Computed values

Formula, Symmetry, Case, Method, Remark, Result
polar orthorhombic (Pca21) ZrO2 with Lu on 12.5% of the cation sites and compensating vacancies on 3.12% of the O sites, -, "stress-free, one quasi-random Zr28Lu4O62 cell, single domain, axis 1 the long one and 3 along the polarization as counted from fluorite", HSE06 hybrid DFT, not checked against measurements; the polar phase is strongly distorted; functionals disagree widely, "effective piezoelectric coefficient d33,f of a clamped film along c -0.56 pm/V"
amorphous SiO₂ with 4.1 OH per 100 Å² of surface, -, "reaction [C2H3O2]* + MoOF4 → F* + [C2H3O2]MoOF3 at a full inhibitor layer of acetic acid (bound by AcOH + OH* → C2H3O2* + H2O; 3.4 per nm²), less one molecule per cell,, 1.45 nm² supercell, gas pressure 10 Pa", transition-state theory on HSE06-D3(BJ)//r²SCAN+rVV10, "not checked against measurements; from a constrained structure, not a true saddle; one patch of a glass that a learned potential made; the slab has a lower form; with estimated vibrations", "log10 of the net rate per site in s⁻¹ at 250 °C, ignoring competing reactions 1.5; log10 of the net rate per site in s⁻¹ at 400 °C, ignoring competing reactions 1.0; log10 of the net rate per site in s⁻¹ at 550 °C, ignoring competing reactions 0.7"
gas-phase dissociation Mo(EtCp)(CO)2⁺ (rearranged) → Mo(CO)2⁺ + EtCp, -, -, ωB97M-V//ωB97X-D3(BJ), not checked against measurements; a ground state's spin is unsure, dissociation energy D_0 4.55 eV
O_i in amorphous InGaZnO₄ with a low mass density of 4.75 g/cm³, -, -, DD-PBE0, "a learned potential made the glass; not checked against measurements, and a related check on crystals missed", standard deviation of the (0/-2) charge transition level over sites 0.20 eV; standard deviation of ε(0/-2) − E_VBM across sites 0.25 eV
the reaction CHCHCHCCO* → CHCHCH* + CCO* on Cu(111), -, -, RPBE//rev-vdW-DF2, not checked against measurements, reaction energy with each species adsorbed separately 0.18 eV
"freestanding Hf₀.₅Zr₀.₅O₂ membrane with (001) faces and 6 cation layers, derived from the tetragonal P42/nmc polymorph", -, "Miller indices referred to a 3.6 × 3.6 × 5.2 Å cell, alternating Hf and Zr planes, 2 NH₃ adsorbed per 26 Å² cell on each surface", r²SCAN+rVV10, not checked against measurements; it may have no barrier to the lower form; only metastable, surface stress f along the 5.06 Å cell axis (f > 0 for tension) -0.46 N/m; surface stress τ transverse to the 5.06 Å unit-cell edge (τ > 0 tensile) -0.55 N/m; abs. shear surface stress (along the 5.06 Å cell axis) 4.31 N/m
bare Ru(0001), -, "reaction Ru(chd)(CO)3 → Ru(chd)(CO)3* (between the inhibitors; Ru(chd)(CO)3 = tricarbonyl(1,3-cyclohexadiene)ruthenium) at a full inhibitor layer of (dimethylamino)trimethylsilane (bound by SiMe3(NMe2) → SiC5H14N* + ½ H2; 1.9 per nm²), 1.57 nm² cell, gas at 10 Pa", transition-state theory on r²SCAN+rVV10, "not checked against measurements; from a constrained structure, not a true saddle; the inhibitors move aside, over an unknown barrier; the top may be a constrained point on the way into the layer; with estimated vibrations", "log10 of the frequency factor for reaction of the adsorbed molecule in s⁻¹ at 250 °C 12.0; log10 of the first-order rate constant for reaction of the adsorbed species, in s⁻¹, at 250 °C 12.3"
"fluorinated β-Ga2O3(010), with 11.6 F per nm²", -, "reaction Ga* + 3 F* + 3 CH3OH(g) → Ga vacancy + Ga(OCH3)3(g) + 3 HF(g) at a top Ga atom (originally bonded to 3 F and 2 O), 1.37 nm² cell", r²SCAN+rVV10, "this method missed its lab check on which materials etch; the surface is metastable, as it has a lower form", overall reaction energy per removed atom 5.78 eV
monoclinic HfO₂, -, "sulfur-for-oxygen substitution, O site with 3 Hf ligands, mean bond length 2.08 Å, net spin moment 0 μB when the charge is +4 and 1 μB when it is +3, metastable geometry at charge +3", HSE06 hybrid DFT, it has rearranged away from the named sites; the same atoms are lower as another defect; one charge is never the lowest (negative U), (+3/+4) level relative to the valence band maximum 2.09 eV; (+3/+4) level's depth below the conduction band minimum 3.63 eV
bare Si(100) slab with p(2×2) dimer buckling, -, "surface Si atom (bonded to 3 Si, and to Ga of the adsorbate; 0.2 Å below the adsorbate-free surface's top heavy atom) beside intact adsorbed GaEt3, areal coverage of 0.85 per square nanometer", r²SCAN ΔSCF on r²SCAN+rVV10 geometries, "its lab check passed, but had no case like this; at best metastable, as a reacted form is lower", "Si 2p3/2 core ionization energy (relative to the vacuum level of the surface with no adsorbate, calibrated using one experimental peak) 103.87 eV; Si 2p3/2 core-level shift with respect to the substrate line -0.37 eV; Si 2p3/2 CLS in the initial-state approximation, relative to the substrate peak -0.39 eV; core-hole screening contribution to the Si 2p3/2 BE shift relative to the substrate signal 0.02 eV"
Co, P63/mmc, "open step along [1-100] on the (0001) surface, unreconstructed, one layer high, from the vicinal (11-28) surface with terraces 4.9 Å wide, mean of two alternating steps", RPBE on rescaled PBEsol geometries, such dipoles came out smaller than the few measured ones, step dipole moment per repeat unit (positive when it reduces the work function) 0.343 D
C-type Y₂O₃, -, "nickel-for-yttrium substitution, at the 8a Wyckoff position with 6 O nearest neighbours, average distance 2.28 Å", HSE06 hybrid DFT, this charge state isn't settled, "closest nickel–oxygen distance, charge state -1 2.21 Å; Δr(Ni) from the lattice site, q = -1 0.03 Å; closest nickel–oxygen distance, charge state -2 1.89 Å; Δr(Ni) from the lattice site, q = -2 1.04 Å; closest nickel–oxygen distance, charge state -3 1.87 Å; Δr(Ni) from the lattice site, q = -3 1.39 Å"
ferroelectric t-PbTiO₃(001) (P4mm) between (001)-oriented palladium plates with no voltage across them, -, "16 cation planes thick, ending in TiO2 below and PbO above, fcc Pd strained to fit the film, abrupt single-domain model", r²SCAN+rVV10, not checked against measurements, Eup − E_down per unit area -0.91 J/m^2
the gas-phase dissociative ionization e⁻ + MoCl2(CO)2 → MoCl(CO)2⁺ + Cl + 2 e⁻, -, -, CCSD(T)//ωB97X-D3(BJ), not checked against measurements; a ground state's spin is unsure, thermochemical threshold at 0 K 11.88 eV
the gas-phase dissociative ionization e⁻ + TaO(OMe)3 → Ta(OMe)3⁺ + O + 2 e⁻, -, -, B2GP-PLYP-D3(BJ)//ωB97X-D3(BJ), not checked against measurements, thermochemical threshold at 0 K 13.64 eV
reaction Rh(acac)(cod)* → Rh(CH3C(O)CHC(CH2)O)(cod)* + H* on Rh(111) precovered with 10.2 H per nm², -, "1.57 nm² cell, acac: acetylacetonate, cod: 1,5-cyclooctadiene", harmonic transition-state theory on r²SCAN+rVV10//rev-vdW-DF2, "the same calculation in rev-vdW-DF2 missed its lab check on clean surfaces' barriers; any barrier to entering the layer is left out; the slab's lower magnetic state isn't used; may be too fast, as any rise to the separated fragments isn't counted", "log10 of the reactive uptake coefficient at 300 °C, excluding site blocking by the layer 0.0"
"tetragonal P42/nmc phase of Hf₀.₅Zr₀.₅O₂ with Al (3.12% of cation sites) and Sc (3.12% of cation sites), charge-balanced by vacancies on 1.56% of the O sublattice", -, "zero pressure, one Hf₁₅Zr₁₅AlScO₆₃ SQS", r²SCAN+rVV10, "not checked against measurements; the tetragonal cell is distorted, and is tetragonal only on average", direction-averaged optical permittivity 4.84
"amorphous multicomponent oxide with In, Ga and Zn cations in a mole ratio of 3:2:1", -, "O atom (bonded to 2 In and 1 Zn; 3.83 Å from the defect) at interstitial H (charge +1; as a hydroxyl; nearest metals Ga at 2.4 Å, Zn at 2.5 Å, Ga at 3.1 Å, In at 3.2 Å and Zn at 3.7 Å)", r2SCAN meta-GGA, "not checked against measurements; a learned potential made the glass; without the cell's charged background, about 0.2 eV higher per unit of positive charge; with the core hole its sign may differ", initial-state chemical shift of the O 1s binding energy from its mean in the defect-free film 0.17 eV; initial-state O 1s core-level shift (CLS) from the same atom's binding energy in the pristine structure 0.00 eV
gas-phase reaction Zn(acac)2 + H2O → Zn(OH)(acac) + Hacac, -, acac: acetylacetonato, r²SCAN-D4//PBE0-D3(BJ), not checked against measurements, 298 K reaction enthalpy 92.7 kJ mol⁻¹
the gas-phase reaction Co(EtCp)2 + HF → Co(EtCp)F + EtCpH, -, -, PBE0-D3(BJ), not checked against measurements; a ground state's spin is unsure; the products need a change of spin; the barrier from the reactants' complex may be much higher, "one-step activation enthalpy at 298 K relative to the separated reactants 72.9 kJ mol⁻¹; ΔS^‡ of the elementary step at 298 K and 1 bar, vs. separated reactants -131 J/(mol K)"
"MoSe₂ (6 layers, stacked AbA BcB CaC AbA BcB CaC)", -, "site letters run upward through the stack, cations lowercase and anions uppercase", rev-vdW-DF2 with spin-orbit coupling, not checked against measurements, "layer-resolved VBM weight (layer 6, numbered bottom to top) 20 %; E_CBM at wave vector 0.56 × ΓK w.r.t. the vacuum above the top surface -4.502 eV; layer 1 character of the conduction-band minimum (bottom layer = 1) 26 %; layer 2 character of the conduction-band minimum (bottom layer = 1) 39 %; layer 3 character of the conduction-band minimum (bottom layer = 1) 24 %; layer 4 character of the conduction-band minimum (bottom layer = 1) 9 %"
amorphous In-Ga-Zn oxide (In:Ga:Zn = 1:1:2), -, "Zn atom (bonded to 4 O; to 5 O without the defect; 3.49 Å from the defect) at interstitial H (charge +1; as a hydroxyl; nearest metals Zn at 2.2 Å, Zn at 2.5 Å, Zn at 2.5 Å, In at 2.7 Å and Zn at 3.1 Å)", HSE06 on r²SCAN geometries, such values missed their lab check; a learned potential made the glass, ⁶⁷Zn NQCC (C_Q) -25.1 MHz
gas-phase reaction Mo(CH2CHCH2)4 → Mo(CH2CHCH2)2(CH2CHCH) + CH3CHCH2, -, -, rev-vdW-DF2//PBE0-D3(BJ), the same calculation in ωB97M-V missed its lab check on main-group barriers, activation enthalpy at 298 K (one step) 214.8 kJ mol⁻¹
Cu substituting for Ru at the metastable form of the coincidence interface of RuAl(110) with O-terminated α-quartz SiO2(0001), -, "solute coverage 1 atom per 1.26 nm², 10:6 coincidence cell, 0° rotation, SiO₂ strained 1.1% and -1%", RPBE, "not checked against measurements; an idealized interface, with no sites tried inside the SiO2; the partner has distorted; the clean interface may be only metastable; the host has moments that may be an artifact; the interface was relaxed in a higher electronic state; the solute relaxes over 1 Å off that site", "lowest segregation energy, referenced to a substitutional site in bulk RuAl (negative values favour segregation) -1.28 eV"